DFT results

We ran HSE06 on C_Si-Sc_Si in 4H-SiC (lowest-energy configuration for each charge state) (remark: not checked against measurements) and found that its formation energy relative to the unstrained crystal at -1.5% hydrostatic volume strain, charge -1, Fermi energy at the valence band edge is -12 meV, its formation energy relative to the unstrained crystal at +1.5% hydrostatic volume strain, charge -1, Fermi energy at the valence band edge is 8 meV, its strain-induced shift in formation energy under -2% in-plane biaxial strain on (001), q = -1, E_F = E_VBM is -15 meV, its strain-induced shift in formation energy under +2% in-plane biaxial strain on (001), q = -1, E_F = E_VBM is -235 meV, its strain-induced shift in formation energy for the lowest-energy defect orientation, uniaxial stress along [100], -1% strain, q = -1, E_F = E_VBM is -76 meV and its strain-induced shift in formation energy for the lowest-energy defect orientation, uniaxial stress along [100], +1% strain, q = -1, E_F = E_VBM is -99 meV.

When the Ta_Ge defect in Ge (at the measured lattice, charge -1, spin 1, about Td symmetry, nucleus: Ge with 3 Ge at 2.44 Å and 1 Ta at 2.52 Å, 2.52 Å from the atom with the most spin, mean of 4 alike) is calculated with HSE06, the integrated spin magnetization in the atom's Voronoi volume is 0.050 electrons, the site-projected net spin of s character (PAW sphere) is -0.009 electrons, the N_p↑ − N_p↓ in the atom's PAW sphere is -0.019 electrons and the d-orbital spin population in the atom's PAW sphere is 0.015 electrons.